compound	space group	case	method	remark	result
Mg2NiTa2O8	C2/m	(20-1) surface	DFT-r2SCAN	-	ionisation energy 5.55 eV
As3 Ga5 Te3	Pc, #7	-	DFT-HSE06	-	calculated band-gap energy 0.41 eV
Ba3 Ce1 Te7	Imm2, #44	-	DFT-HSE06	-	calculated band-gap energy 0.84 eV
B1 H4 Tl1(001) surface	P4$_{2}$/nmc, #137	-	DFT-r2SCAN	-	surface energy σ 0.10 J/m^2
ordered Sr$_{0.75}$Ca$_{0.25}$O	Pm-3m, #221	-	r2SCANh	-	static k value 32.6
defect chalcopyrite CdIn$_{2}$Te$_{4}$	I-4, #82	-	full matrix elements in PBEsol, on HSE06's bands	-	electron mobility calculated with full electron–phonon matrix elements 1000 cm² V⁻¹ s⁻¹
K3 Sb1 Se4	R3c, #161	-	strained cells' levels (r2SCAN, without spin-orbit coupling)	-	CBM deformation potential E$_{def}$ 1.4 eV
PtGeS	Pca21	-	DFT-r2SCAN	without LO-TO splitting	highest-frequency Γ mode without LO–TO splitting 364 cm-1
CdSnAsP	I212121	-	DFT-r2SCAN	-	r2SCAN phonon thermal conductivity in the a direction at 300 K from Boltzmann transport theory 11.09 W m⁻¹ K⁻¹; component of the lattice thermal conductivity tensor along b at 300 K (DFT-r2SCAN, BTE) 11.60 W m⁻¹ K⁻¹; lattice thermal conductivity κ$_{L}$ in the c direction at 300 K from the phonon BTE with the r2SCAN functional 11.34 W m⁻¹ K⁻¹; phonon mean free path at which the normalized cumulative κ$_{L}$ reaches 0.5 (BTE with r2SCAN, T = 300 K) 341.8 nm; isotropic average of the lattice thermal conductivity tensor at 300 K without isotopic disorder (phonon Boltzmann equation, r2SCAN meta-GGA) 11.57 W m⁻¹ K⁻¹; proportion of heat-carrying phonon scattering due to four-phonon interactions in an r2SCAN BTE calculation at 300 K 18.2 %
Al1 C2 Nb3	P6$_{3}$/mmc, #194	-	DFT-r2SCAN	-	heat of formation -0.64 eV atom⁻¹
foordite (SnNb$_{2}$O$_{6}$)	-	-	DFT-r2SCAN	-	largest eigenvalue of κ$_{lat}$ (r2SCAN, phonon BTE, T = 300 K) 3.18 W m⁻¹ K⁻¹
ordered Ga$_{0.75}$Al$_{0.25}$P	I-42m, #121	-	DFT-r2SCAN	-	crystal density 3.69 g cm⁻³; energy above the convex hull of competing phases 2 meV/atom
Cd1 O3 Zn2	Cc, #9	-	strained cells' stresses (r2SCAN)	-	longitudinal elastic modulus (AMSET input) 174 GPa
C4 In1 Nb6	Cmcm, #63	-	DFT-r2SCAN	-	heat of formation -0.52 eV atom⁻¹
Al2 Sn3 Y2	C2/m, #12	-	DFT-r2SCAN	-	crystal density 5.59 g cm⁻³; energy above the convex hull of competing phases 84 meV/atom; energy of cohesion 4.06 eV atom⁻¹; density of states at the Fermi level 0.44 per eV per atom
NaNi2IO6	R-3	-	r2SCAN+U	-	G-modulus 34 GPa; Young's modulus 87 GPa